First-principles data

Within r²SCAN, triclinic Cd$_2$SnGePSb$_3$ (space group #1) is found to have a θ$_D$ from elastic constants of 219.6 K.

Sn2Cd2PbSeTe4 (space group Cmmm) was studied in PET-OMAD-S (machine-learned potential), where its θ$_D$ from elastic constants equals 185.8 K.

orthorhombic YPt$_4$Ge (space group #51) was studied in GGA-PBEsol, where its θ$_D$ from elastic constants equals 251.6 K.

tetragonal LaY$_2$Cu (space group #123) was studied in GGA-PBEsol, where its θ$_D$ from elastic constants equals 224.8 K.

Within r²SCAN, orthorhombic ZrSe (space group #63) is found to have a θ$_D$ from elastic constants of 389.5 K.

monoclinic Sr$_3$LiIn$_2$ (space group #10) was studied in GGA-PBEsol, where its θ$_D$ from elastic constants equals 201.0 K.

Within GGA-PBEsol, Y6Bi5Te (space group C2/m) is found to have a θ$_D$ from elastic constants of 224.9 K.

Within GGA-PBEsol, monoclinic Sc$_5$MoN$_6$ (space group #12) is found to have a θ$_D$ from elastic constants of 856.8 K.

Sr2BaCd3Pb2Te8 (space group C2/m) was studied in SevenNet-l3i5 (machine-learned potential), where its θ$_D$ from elastic constants equals 136.3 K.

orthorhombic KZrF$_5$ (space group #71) was studied in GGA-PBEsol, where its θ$_D$ from elastic constants equals 261.8 K.

Within GGA-PBEsol, monoclinic Ti$_4$Ta$_4$W$_3$ (space group #12) is found to have a θ$_D$ from elastic constants of 297.3 K.

Within PET-MAD-S 1.6 (machine-learned potential), tetragonal Sc$_8$TeS$_3$ (space group #107) is found to have a θ$_D$ from elastic constants of 347.9 K.

Within r²SCAN, Sc2RhPd (space group Immm) is found to have a θ$_D$ from elastic constants of 290.9 K.

orthorhombic Mg$_2$PtS$_4$ (space group #74) was studied in MACE-MPA-0 (machine-learned potential), where its θ$_D$ from elastic constants equals 271.1 K.

Within GGA-PBEsol, monoclinic Sr$_4$PSbICl (space group #10) is found to have a θ$_D$ from elastic constants of 195.8 K.

Sr3CaPd4P4 (space group Pmm2) was studied in r²SCAN, where its θ$_D$ from elastic constants equals 306.9 K.